Computed values

rev-vdW-DF2 gives In2TeSe (Cm, no. 8) (remark: doubtful: it includes the strain energy of another functional's geometry) an E_mix (ref. InSe and InTe, both R3m) of 7.572 meV/atom.